Simulation summary

According to r2SCAN, ZrC (space group Fm-3m) (in tension along [100], other stresses relaxed) (remark: past the first instability in r2SCAN) has a length of the most stretched Zr–C bond at 25% tensile strain of 2.945 Å and a length of the most stretched Zr–C bond at 27.5% tensile strain of 3.004 Å.